{"compound": "monoclinic hafnium oxide", "space_group": "P2_1/c", "system": "F replacing O, oxygen site having 3 hafnium neighbours, mean distance 2.08 Å, excess of spin-up over spin-down worth 0 μB at charge +1 and 1 μB at charge 0", "method": "HISS", "remark": "from an extrapolated curve; such values missed their lab check", "relaxation energy (charge 0, from the geometry of charge +1) [eV]": 0.89, "Huang Rhys factor (charge 0, from the geometry of charge +1)": 23}